Computed values

orthorhombic ordered Al0.5Ga0.5As0.5P0.5 [Pmm2] / PBE+D3(BJ) / hole mass (harmonic mean over directions): 0.224 m_e
MnFeCo3Pd3 [Pmmm] / PBE (remark: doubtful) / formation energy: 0.0 eV/atom